Computed values

## orthorhombic Hf₂MoZn₂ (Cmmm, No. 65)
DFT-r2SCAN results
average partial charge on hafnium by Bader partitioning: 1.26 e
average partial charge on molybdenum by Bader partitioning: -1.01 e
average partial charge on zinc by Bader partitioning: -0.75 e

## orthorhombic Hf₂ZrIr₂In₃ (Amm2, No. 38)
DFT-r2SCAN results
perceptual lightness L*: 80
color coordinate a*: -3
colour coordinate b*: 4
chroma (C*ab): 5